When unstrained SiO2 (hexagonal) is measured, the density is 2650 kg/m³, or 2.65 g/cm³ (298 K). When unstrained SiO2 (β-cristobalite, I-42d) is measured, a = 5.07, c = 7.17 Å. We ran r2SCAN on β-cristobalite silica (I-42d) (ε_biax = +3% in the (001) plane) and found that its cell length a is 5.114 Å, its cell length c is 7.252 Å, its ρ_calc is 2.104 g cm⁻³, its nearest-neighbor distance averaged over all atoms is 1.612 Å, its d_min(Si–first shell) is 1.612 Å and its longest Si bond length in the first coordination shell is 1.612 Å.

We ran r2SCAN on zinc-blende BeSe (F-43m) (at 8 GPa) and found that its mean atomic volume is 15.8 Å^3/atom.

When 1T-SSeSn (ε_biax = +2% in the (0001) plane) is calculated with PBE+D3(BJ), the cell length a is 3.828 Å, the cell length c is 5.765 Å, the ρ_calc is 5.213 g cm⁻³, the nearest-neighbor distance averaged over all atoms is 2.665 Å, the d_min(S–first shell) is 2.638 Å and the longest S bond length in the first coordination shell is 2.638 Å.

We ran PET-OMAD-S (machine-learned potential) on GaIn2P3 (P3m1) and found that its Voigt–Reuss–Hill shear modulus is 33.59 GPa, its Hill-averaged Young's modulus is 86.59 GPa, its elastic modulus C11 is 118.0 GPa, its elastic modulus C12 is 45.01 GPa, its elastic modulus C13 is 38.96 GPa and its elastic modulus C33 is 133.9 GPa.